Calculated properties

crystal; symmetry; method; bulk modulus B0 [GPa]
C15 Be2Cu; -; DFT (r2SCAN); 146
BiSn2Ca5; No. 140; r2SCAN+rVV10; 37